Simulation summary

A Zn atom (bonded to 4 O; 2.99 Å from the defect) at an O vacancy (charge 0; the missing O was bonded to 1 In, 1 Ga and 1 Zn; nearest metals In at 1.4 Å, Ga at 1.6 Å, Zn at 2.3 Å, Zn at 2.8 Å and Zn at 3.0 Å) in amorphous InGaZnO4 was studied in r²SCAN (remark: not checked against measurements; a learned potential made the glass; with the core hole its sign may differ), where its initial-state ΔBE(Zn 1s) vs. the Zn mean in the defect-free film equals -0.25 eV and its initial-state chemical shift of the Zn 1s XPS binding energy from the same atom's defect-free value equals 0.23 eV.

Within r²SCAN, a Zn atom (bonded to 4 O; to 5 O without the defect; 3.02 Å from the defect) at an O vacancy holding one H (charge +1; as H on metal; the missing O was bonded to 4 Zn; nearest metals Zn at 2.0 Å, Zn at 2.0 Å, Zn at 2.0 Å, Zn at 3.0 Å and Zn at 3.4 Å) in a-In–Ga–Zn–O with cation ratio In:Ga:Zn = 1:1:4 (remark: not checked against measurements; a learned potential made the glass; without the cell's charged background, about 0.2 eV higher per unit of positive charge; with the core hole its sign may differ) is found to have an initial-state ΔBE(Zn 1s) vs. the Zn mean in the defect-free film of -0.13 eV and an initial-state chemical shift of the Zn 1s XPS binding energy from the same atom's defect-free value of 0.33 eV.

A Zn atom (bonded to 4 O; to 5 O without the defect; 3.80 Å from the defect) at an O vacancy (charge 0; the missing O was bonded to 3 Ga; nearest metals Ga at 1.6 Å, Ga at 1.6 Å, Ga at 2.3 Å, Ga at 3.3 Å and Ga at 3.7 Å) in amorphous Ga-Zn oxide (Ga:Zn = 5:1) was studied in r²SCAN (remark: not checked against measurements; a learned potential made the glass; with the core hole its sign may differ), where its initial-state ΔBE(Zn 1s) vs. the Zn mean in the defect-free film equals 0.04 eV and its initial-state chemical shift of the Zn 1s XPS binding energy from the same atom's defect-free value equals 0.28 eV.

A Zn atom (bonded to 5 O; to 4 O without the defect; 3.67 Å from the defect) at an O vacancy (charge +2; the missing O was bonded to 4 Zn; nearest metals Zn at 2.1 Å, Zn at 2.5 Å, Zn at 2.6 Å, Zn at 2.7 Å and Zn at 3.7 Å) in a-InZnO (In:Zn = 1:5) was studied in r²SCAN (remark: not checked against measurements; a learned potential made the glass; includes a lasting rearrangement of the glass; without the cell's charged background, about 0.2 eV higher per unit of positive charge; with the core hole its sign may differ), where its initial-state ΔBE(Zn 1s) vs. the Zn mean in the defect-free film equals 0.06 eV and its initial-state chemical shift of the Zn 1s XPS binding energy from the same atom's defect-free value equals -0.21 eV.